WC run on BiIn in P4/nmm finished: mean Fermi velocity = 6.423 10⁵ m/s